Simulation summary

Compound & Space group & Case & Method & Remark & Pressure dependence of the (0/-1) level above E_V, d(E_T − E_V)/dP [meV/GPa] & Pressure coefficient of the (0/-1) transition level relative to the conduction band, as depth below the CBM [meV/GPa] \\
\hline
α-quartz silicon(IV) oxide & P3₂21 & oxygen–silicon divacancy, lowest-energy configuration for each charge state & DFT-HSE06 & depends on the cell's size; not checked against measurements & 92 & 14 \\
rhombohedral lanthanum aluminium oxide & - & lanthanum-site calcium, lowest-energy configuration for each charge state & DFT-HSE06 & rough, as the host's stress is far from linear; not checked against measurements & -1 & -8 \\